First-principles data

At the PBEsol ΔSCF on r2SCAN+rVV10 geometries level, a surface O atom (bonded to H and Si, and to In of the adsorbate; donating an H bond to O; 1.3 Å below the adsorbate-free surface's top heavy atom) beside intact adsorbed InMe3 on amorphous SiO2 surface with OH at an areal density of 4.1 nm⁻² (surface coverage 0.69 nm⁻²) (remark: its lab check passed, but had no case like this; one small patch, and a learned potential made the glass; the surface is metastable, as it has a lower form) shows an O 1s BE (vs. E_vac of the adsorbate-free surface, one-point calibration to experiment) of 538.69 eV and a XPS chemical shift of O 1s from the substrate component of 0.53 eV.